| Crystal | Space group | System | Theory | Remark | Result |
|---|---|---|---|---|---|
| RuIrNi4Si6 | Pmm2 | - | HSE06 | - | heat of formation -0.57 eV atom⁻¹ |
| ordered Hg0.25Cd0.75S | R3m | - | HSE06 | - | lattice constant a 4.175 Å; unit-cell edge length c 40.86 Å; ρ_calc 5.381 g cm⁻³; mean NN distance 2.554 Å |
| C4H5N3O5 | P-1 | under 3 GPa | HISS | doubtful | orientationally averaged effective hole mass (harmonic average) 2.567 m_e |
| SrCuCrS3 | P21/m | magnetic moments in a 90° spiral | LDA | - | maximum spin magnetic moment on a single atom 2.751 μ_B; magnetic energy difference ΔE vs. the FM-start calculation 41.43 meV per Cr atom |